Computed values

* rhombohedral bismuth(III) telluride [R-3m, No. 166], Ru interstitial: DD-RSH-CAM distance between Ru and its nearest neighbor Te in the +2 charge state 2.73 Å, distance between Ru and its nearest neighbor Te in the +1 charge state 2.84 Å, distance between Ru and its nearest neighbor Te in the 0 charge state 2.83 Å